DFT results

r2SCAN+rVV10 run on β-Si3N4(0001) surface terminated with 6.0 OH nm⁻² and 6.0 NH nm⁻², acetic acid adsorbed, lateral cell area: 1.50 nm² (remark: the slab has a lower form) finished: closest approach of the molecule's O to any surface H atom = 1.70 Å, closest approach of the molecule's H to any surface O atom = 1.84 Å, Bader net charge of the adsorbate = 0.01 e
r2SCAN+rVV10 run on methylated amorphous SiO2 with 2.8 × 10¹⁴ Si-CH3/cm² and 1.4 × 10¹⁴ OH/cm² (SiOCH model), tris(acetylacetonato)ruthenium adsorbed on a full inhibitor layer of bis(dimethylamino)dimethylsilane (bound by SiMe2(NMe2)2 + H* → SiC4H12N* + C2H7N; 0.7 per nm²), lateral cell area: 1.45 nm² (remark: crowded by its periodic images; one patch of a glass that a learned potential made; the slab may have a lower form) finished: closest approach of the molecule's O to any surface H atom = 2.37 Å, height of the precursor Ru atom above the topmost heavy atom of the undisturbed layer = 0.8 Å, Bader net charge of the adsorbate = 0.00 e
r2SCAN+rVV10 run on amorphous Al2O3 with 7.2 OH/nm², MoO2Br2 adsorbed on a full inhibitor layer of aniline (bound by aniline + OH* → C6H6N* + H2O; 4.5 per nm²), less one molecule per cell,, lateral cell area: 1.11 nm² (remark: one patch of a glass that a learned potential made; the slab has a lower form) finished: closest approach of the molecule's O to any surface H atom = 1.99 Å, closest approach of the molecule's Mo to any surface O atom = 2.24 Å, closest approach of the molecule's Br to any surface Al atom = 2.62 Å, height of the precursor Mo atom above the topmost heavy atom of the undisturbed layer = -2.8 Å, Bader net charge of the adsorbate = -0.20 e
r2SCAN+rVV10 run on amorphous WO3 with 4.1 OH/nm² (model of the native oxide on W), tricarbonyl(2,3-dimethylbutadiene)ruthenium adsorbed, lateral cell area: 1.46 nm² (remark: one patch of a glass that a learned potential made) finished: closest approach of the molecule's O to any surface H atom = 1.84 Å, Bader net charge of the adsorbate = 0.03 e